Calculated properties

amorphous InGaZnO4, O atom (bonded to 2 In, 1 Ga and 1 Zn; 3.20 Å from the defect) at an O vacancy (charge 0; the missing O was bonded to 1 In, 1 Ga and 2 Zn; nearest metals Ga at 1.8 Å, In at 2.3 Å, Zn at 2.5 Å, Zn at 2.5 Å and Zn at 3.2 Å); DFT-r2SCAN (remark: not checked against measurements; a learned potential made the glass; with the core hole its sign may differ); O 1s XPS binding energy shift (initial-state approximation) referenced to the mean of all O sites in the defect-free film 0.33 eV; initial-state contribution to the O 1s binding energy shift, referenced to the same atom with no defect present 0.06 eV